Crystal, Space group, Case, Theory, Remark, Result
Ba1 O3 Pd1(010), "C2/m, no. 12", thickness t = 11.3 Å, SCAN+rVV10, doubtful: it includes the strain energy of another functional's geometry, surface energy σ 0.9 J/m^2
CrMoAg6S8, Amm2, -, SevenNet-0 (machine-learned potential), -, "speed of sound (shear waves, polycrystal) 1.508 km/s; Debye temperature from elastic constants 178.6 K"
SbAt3, R-3, -, rVV10, -, formation enthalpy -0.4 eV atom⁻¹
Nb2WSi2, P4/mbm, -, DFT-PBEsol, -, DOS within ~0.2 eV of EF 0.556 states/eV per atom; polycrystalline shear modulus in the Voigt-Reuss-Hill approximation 131.5 GPa; E_Hill 330.7 GPa; elastic stiffness constant C11 410.5 GPa; elastic stiffness constant C12 155.4 GPa; elastic stiffness constant C13 155.2 GPa
Cd3SSe2, P63mc, "(10-10) surface, 7.3 Å film", PET-OMAD-S (machine-learned potential), -, surface energy σ 0.3 J/m^2
ordered HfSe1.5Te0.5, "Pm, no. 6", "2D sheet, 1L nanosheet", rVV10, -, formation enthalpy -1.0 eV atom⁻¹
AgAuCu4I4Br4, Imm2, -, PET-OMat-S (machine-learned potential), -, "speed of sound (shear waves, polycrystal) 1.103 km/s; Debye temperature from elastic constants 118.4 K"
Al2 N8 Zn3 Zr3, "Cm, no. 8", "S substituting for N (S_N) (site 5 of 6), substitution level 1/16", PET-OMat-S (machine-learned potential), -, substitutional energy -0.9 eV
Hf3Sn2S5Se5, P3m1, -, DFT-HSE06, -, theoretical largest energy gap near the Fermi level 1.021 eV; theoretical E_LUMO − E_HOMO 1.021 eV
Ru2Pt3, R-3m, -, r2SCAN+SOC, -, mean atomic volume 15 Å³ per atom
Sc2Ni2Si, Immm, -, DFT-PBEsol, -, DOS within ~0.4 eV of EF 0.750 states/eV per atom
Ta2Mo2C3, C2/m, -, DFT-r2SCAN, -, formation enthalpy -0.5 eV atom⁻¹
Mg1 Pt2 Sn1 Sr1, "I-4m2, no. 119", "neutral vacancy on the Pt sublattice (V_Pt), 25-atom host supercell", DFT-PBEsol, -, DOS within ~0.4 eV of EF 0.488 states/eV per atom
MnPt5, C2/m, -, DFT-HSE06, not the ground state, net spin moment 1.0 Bohr magnetons per atom
Ni1 Pd1 Sb4, "P21/c, no. 14", -, GAM, -, mean atomic volume 23 Å³ per atom
Ga1 Ir2 Mn2 Si1 Ti2, "P-4m2, no. 115", "Al substituting for Si (Al_Si), substitution level 1/4", DFT-r2SCAN, doubtful: it includes the strain energy of another functional's geometry, substitutional energy -0.1 eV